{"formula": "ordered Ti₅Ge₂.₅Si₀.₅", "sg": "#38", "xc": "GGA-PBE", "density of states within about 0.4 eV of the Fermi level [states/eV per atom]": 0.709}
{"formula": "cobalt metal (Co)", "sg": "#225", "case": "spin-restricted", "xc": "WC", "density of states within about 0.4 eV of the Fermi level [states/eV per atom]": 2.118}
{"formula": "Ta₂Re₂SeTe₇", "sg": "#156", "case": "4.5 GPa", "xc": "optB88-vdW", "density of states within about 0.4 eV of the Fermi level [states/eV per atom]": 0.709}
{"formula": "NiCoCu₄Al₆", "sg": "#10", "xc": "LDA", "density of states within about 0.4 eV of the Fermi level [states/eV per atom]": 0.312}
{"formula": "TaNb₅C₆", "sg": "#174", "xc": "r²SCAN", "density of states within about 0.4 eV of the Fermi level [states/eV per atom]": 0.489}
{"formula": "Hf₃Ta₂Nb₂N₇", "sg": "#160", "xc": "LDA", "density of states within about 0.4 eV of the Fermi level [states/eV per atom]": 0.372}
{"formula": "Hf₃NbO₈", "sg": "#38", "case": "biaxially strained by +1.5% in the (001) plane", "xc": "GGA-PBE", "remark": "doubtful", "density of states within about 0.4 eV of the Fermi level [states/eV per atom]": 0.299}
{"formula": "ReMo₃Te₈", "sg": "#44", "xc": "revTPSS", "density of states within about 0.4 eV of the Fermi level [states/eV per atom]": 0.234}
{"formula": "W₃Mo₃Co₇", "sg": "#160", "xc": "BLYP", "density of states within about 0.4 eV of the Fermi level [states/eV per atom]": 1.097, "spin polarisation near the Fermi level [%]": -3.22, "largest spin moment on one atom [μB]": 0.651}
{"formula": "WSeO₆", "sg": "#51", "xc": "r²SCAN", "density of states within about 0.4 eV of the Fermi level [states/eV per atom]": 0.326}
{"formula": "Al3B5Sb8", "sg": "P3m1", "xc": "PBE+D4", "density of states within about 0.4 eV of the Fermi level [states/eV per atom]": 0.368}
{"formula": "Hf₅CuSn₃", "sg": "#193", "case": "+2.4% uniaxial deformation along [0001], cell otherwise fixed", "xc": "GGA-PBEsol", "density of states within about 0.4 eV of the Fermi level [states/eV per atom]": 0.734, "energy relative to the unstrained cell [meV/atom]": 7.954, "uniaxial stress, positive in tension [GPa]": 5.312}